Calculated properties

HSE06-D3(BJ)//r2SCAN+rVV10 run on SiO2(0001) (α-quartz) with a surface hydroxyl density of 9.7 nm⁻² in the form of geminal silanols, etch step (*O)2Si(OH)2 + HF(g) + H2O(g) → (*O)2SiF(OH) + H2O(g) + H2O(g) (HF replacing OH, with H2O as the proton's relay), 1.44 nm² cell (remark: r2SCAN+rVV10 missed its lab check on barriers) finished: barrier height measured from the adsorbed state = 0.81 eV, E_TS − E_separated reactants = -0.20 eV, E_a,rev (from the adsorbed products) = 0.95 eV, overall barrier height with desorption, max(E_j − E_i) for state j after state i = 1.09 eV
RPBE + dilute-defect thermodynamics run on CoSi2 (space group Fm-3m), interstitial Co, in an open site, not as a dumbbell, lowest such form found (remark: not checked against measurements) finished: effective defect formation energy E_f,eff from the local Arrhenius slope of concentration at 300 °C, stoichiometric compound = 0.61 eV, effective formation energy at 300 °C with 0.2 at.% excess Co = 0.00 eV, effective formation energy at 300 °C with 0.2 at.% excess Si = 0.97 eV
one-shot HSE06 on r2SCAN+rVV10 orbitals and geometries run on free-standing slab model of the anatase (I41/amd) TiO2 (112) surface containing 6 cation layers, with 3 H2O taken up on each face per 29 Å² cell (remark: this method missed its lab check; some molecules are loosely bound and turn easily; sensitive to the arrangement of H; the k-mesh can miss a band edge) finished: ionisation energy from the bulk band edge (mean of both faces) = 7.76 eV
DD-PBE0 on HSE06 geometries run on MgO, H_i, charge 0, spin 1/2, about Td symmetry, nucleus: Mg with 6 O at 2.06 to 2.11 Å, 3.51 Å from the atom with the most spin, mean of 12 alike (remark: this charge is never the stable one; the isotropic part lacks core polarization) finished: A_iso(²⁵Mg) = -0.48 MHz, anisotropic ²⁵Mg hyperfine coupling constant b (A∥ = a + 2b) = -0.15 MHz
LAK on r2SCAN geometries run on amorphous InGaZnO4, In atom (bonded to 6 O; 2.52 Å from the defect) at an O vacancy holding two H (charge +2; as one H on metal and a hydroxyl; the missing O was bonded to 3 In and 1 Zn; nearest metals Zn at 1.7 Å, In at 2.2 Å, In at 2.3 Å, In at 2.5 Å and Zn at 3.0 Å) (remark: such values missed their lab check, which had only other elements; a learned potential made the glass) finished: ¹¹⁵In C_Q = -215 MHz
r²SCAN run on Ta (space group Im-3m), Mn on Ta's site (remark: it's magnetic in only some functionals) finished: Ω_rel (supercell size: 216 sites) = -4.2 Å^3, minimum interatomic distance between the defect atom and Ta = 2.85 angstrom, Bader charge on the Mn point-defect atom = -0.26 e, Mn defect site moment along the supercell's total magnetic moment = 3.12 Bohr magnetons
DD-PBE0 on HSE06 geometries run on monoclinic HfO2 (space group P21/c), interstitial Mo, charge +2, spin 1, about Ci symmetry, nucleus: Hf with 7 O at 2.05 to 2.30 Å and 1 Mo at 2.56 Å, 2.56 Å from the atom with the most spin, mean of 2 alike (remark: the ground state is unsure) finished: Voronoi spin population of the atom = -0.014 electrons
ωB97M-V/SMD//B3LYP-D4 run on cleavage of the Si–Cl bond by water, assisted by HF, in the Si(SiH3)3–Cl cluster model of halogen-etched silicon in aqueous solution, 3 further explicit waters, etchant at 1 mol/L, associative path (remark: this method missed its lab check; the vibrations don't confirm a saddle) finished: Gibbs free energy barrier at 25 °C (largest rise from the reactants or any preceding minimum) = 34.6 kJ mol⁻¹, log10 of the reaction rate per bond in 1/s from the Eyring equation at 25 °C with 1 M etchant = 6.7, common logarithm of the per-bond second-order rate constant k_2 in L mol⁻¹ s⁻¹ (Eyring theory, 25 °C, infinite dilution) = 6.7
ωB97M-V/SMD//B3LYP-D4 run on the aqueous oxidation of the Si-Si bond of SiHF-Si on an edge of a ten-atom cage cut from silicon and capped with H, as on a (100) face (a cluster model of silicon) by peracetic acid, 3 further explicit waters, etchant at 1 mol/L, multistep oxidation (remark: this method missed its lab check) finished: Gibbs free energy of association of the separated reactants into the reactant complex at 25 °C = 19.5 kJ mol⁻¹, Gibbs free energy of the intermediate (adduct) relative to the separated reactants at 25 °C = 31.4 kJ mol⁻¹, Gibbs energy ΔG of the post-reactive complex relative to the reactants at infinite separation (25 °C) = -484.4 kJ mol⁻¹
r2SCAN + Boltzmann transport with a constant mean free path run on Li2CuSn (space group F-43m), r2SCAN structure (remark: not checked against measurements) finished: orbital MR (B ⊥ I, Bλ = 100 T nm, three-axis average) = 0.58 %, orbital MR (B ⊥ I, Bλ = 1000 T nm, three-axis average) = 20 %, longitudinal orbital magnetoresistance Δρ/ρ at Bℓ = 100 T nm, averaged over three axes = 0.49 %, longitudinal orbital magnetoresistance Δρ/ρ at Bℓ = 1000 T nm, averaged over three axes = 16 %
r2SCAN on r2SCAN+rVV10 geometries run on amorphous SiCN:H with a hydrogen content of 39 at.% (simulation cell Si36N22C28H54), reaction Si-C + H2O → Si-OH + H-C of one molecule with one Si-C bond, at one 1.9 Å bond picked as typical, with the attacked Si bonded to 1 N and 3 C, and the leaving C to 1 H and 3 Si at angles of 104°, 110° and 121° to the bond (remark: the same calculation in r2SCAN+rVV10 missed its lab check on reaction energies; the glass is a bond-switching model) finished: reaction energy ΔE referenced to the isolated molecule and the bare glass, negative if favorable = 1.25 eV
r²SCAN run on Si substituting for Al at the (101)[010] symmetric tilt grain boundary in θ-CuAl2, 1.08 solute atoms per nm² (remark: a lower structure of the clean boundary exists) finished: nearest-neighbour Si–Cu spacing (minimum) = 2.47 angstrom, nearest-neighbour Si–Al spacing (minimum) = 2.53 angstrom, change in grain boundary normal expansion with respect to the clean boundary = -0.02 angstrom
r2SCAN+rVV10 on rescaled r2SCAN geometries run on Ti2N (space group P4_2/mnm, no. 136), O_i, under 1 bar of O2, if no compound forms (remark: not checked against measurements; beyond the dilute limit, so only a formal value) finished: log10 of the oxygen solubility (atoms per host atom) at 100 °C = 55.3, log10 of the oxygen solubility (atoms per host atom) at 400 °C = 28.5, log10 of the oxygen solubility (atoms per host atom) at 800 °C = 16.2
RPBE on rescaled r2SCAN geometries run on Cu (space group Fm-3m, no. 225), freestanding 0.62 nm thick membrane with (111) surface orientation, made, 3 atomic layers, with 9 Cl atoms/nm² adsorbed in an ordered layer on the top face, 300 K, current along [1-21] (remark: not checked against measurements; the adsorbed atoms are so close that they probably repel and overlap) finished: G_ball/W = 8.80 G₀/nm, conductance per unit cross-section in the ballistic limit = 1.07 ×10¹⁵ S/m², ballistic G/A as a fraction of the bulk value = 0.999, conductivity ratio σ/σ_bulk assuming equal, constant relaxation times = 0.829, ballistic conductance normalized to the clean-film value in the same crystallographic direction = 0.959
r²SCAN run on amorphous In-Ga-Zn-O (In:Ga:Zn = 1:3:2), O atom (bonded to 1 In, 1 Ga and 1 Zn; 3.60 Å from the defect) at interstitial H (charge +1; as a hydroxyl; nearest metals Ga at 2.4 Å, Ga at 2.5 Å, Ga at 2.5 Å, Ga at 2.7 Å and In at 3.2 Å) (remark: such values missed their lab check; a learned potential made the glass) finished: ¹⁷O quadrupole coupling C_Q (eQV_zz/h) = -5.46 MHz, electric-field-gradient (EFG) asymmetry η = 0.82
rev-vdW-DF2 run on nickel cluster (n = 6) on a monolayer WS2 support, unreacted with the surface (remark: the same calculation in r2SCAN+rVV10 missed its lab check) finished: energy of the heaped or upright form less the flat-lying form = 0.48 eV